Simulation summary

In$_2$CaI$_4$ (C2/m, no. 12) | r2SCAN meta-GGA | wavenumber of the lowest-lying optical phonon at the Brillouin zone centre (negative if imaginary): 28.65 cm⁻¹
CuCoBa$_2$N (P4/mmm, no. 123) | MACE-MPA-0 (machine-learned potential) | wavenumber of the lowest-lying optical phonon at the Brillouin zone centre (negative if imaginary): 42.53 cm⁻¹
Co$_7$Mo (P$\bar{6}$m2, no. 187) | DFT (PBEsol) | wavenumber of the lowest-lying optical phonon at the Brillouin zone centre (negative if imaginary): 135.2 cm⁻¹
Al$_5$Ti$_4$Rh (P4/mmm, no. 123) | DFT (PBEsol) | wavenumber of the lowest-lying optical phonon at the Brillouin zone centre (negative if imaginary): 79.95 cm⁻¹
CB$_4$Cl$_6$O (R3m, no. 160), P = 1 GPa | HSE06+D3 | wavenumber of the lowest-lying optical phonon at the Brillouin zone centre (negative if imaginary): 36.99 cm⁻¹
Hf$_2$N$_2$Se (P6$_3$/mmc, no. 194) | PET-OMat-S (machine-learned potential) | wavenumber of the lowest-lying optical phonon at the Brillouin zone centre (negative if imaginary): 52.13 cm⁻¹
InCd$_2$AgSe$_4$ (I$\bar{4}$2m, no. 121) | PET-OMAD-S+D3(BJ) (machine-learned potential) | wavenumber of the lowest-lying optical phonon at the Brillouin zone centre (negative if imaginary): 30.07 cm⁻¹
SnNa$_2$MgS$_4$ (I$\bar{4}$, no. 82) | r2SCAN meta-GGA | wavenumber of the lowest-lying optical phonon at the Brillouin zone centre (negative if imaginary): 94.56 cm⁻¹ | mean electronic dielectric constant ε$_∞$: 3.853 | zero-frequency electronic refractive index (directional average): 1.963 | refractive index difference n$_e$ − n$_o$: 0.014
NbCa$_3$N$_3$ (Cmcm, no. 63) | r2SCAN meta-GGA | wavenumber of the lowest-lying optical phonon at the Brillouin zone centre (negative if imaginary): 36.93 cm⁻¹
GaRhLi$_2$ (F$\bar{4}$3m, no. 216), biaxial ε$_∥$ = -1.2%, (001) plane | rev-vdW-DF2 | wavenumber of the lowest-lying optical phonon at the Brillouin zone centre (negative if imaginary): 181.3 cm⁻¹
carbon dioxide (CO$_2$) (P4$_2$/mnm, no. 136), P = 4 GPa | PBEsol+D3(BJ) | wavenumber of the lowest-lying optical phonon at the Brillouin zone centre (negative if imaginary): 143.5 cm⁻¹
ZrN$_2$O$_6$F$_2$ (P$\bar{3}$m1, no. 164) | SevenNet-0+D3(BJ) (machine-learned potential) | wavenumber of the lowest-lying optical phonon at the Brillouin zone centre (negative if imaginary): -94.91 cm⁻¹